DFT results

Q: What does r2SCAN meta-GGA give for dangling bond on a Ge atom bonded to three Ge, with added SH, near the interface of HfO2 on Ge(001) (0.6 Å into the Ge from interface 2, the lower (001) face of Ge against HfO2) (remark: one site in one model; the passivant also bonds to other atoms; its depth differs with its charge; this method missed its lab check)?
A: The S–H bond length in charge state 0 is 1.353 angstrom, the harmonic wavenumber of the S-H stretching vibration for charge state 0 is 2580 cm^-1, the anharmonic sulfur-hydrogen stretching wavenumber, charge 0 is 2472 cm^-1, the harmonic S–deuterium stretch wavenumber, q = 0 is 1853 cm^-1 and the anharmonic fundamental S–²H stretch wavenumber, charge state 0 is 1797 cm^-1.